crystal  symmetry  method  result
cubic Y<sub>2</sub>O<sub>3</sub>  -  r²SCAN, harmonic  upper limit of the r2SCAN phonon spectrum 620 1/cm; min. cell-doubling phonon freq. (r2SCAN, imaginary as negative) 71 1/cm; upper-to-lower edge frequency ratio of the lowest phonon band gap (r2SCAN, 1 if no gap) 1.07; harmonic vibrational heat capacity per unit volume at 298 K calculated with r2SCAN 2.237 MJ/(m³·K)
Zr<sub>5</sub>C<sub>4</sub>O  #166  DFT-r2SCAN  phonon contribution to the resistivity at room temperature along the best-conducting axis 43.02 μΩ-cm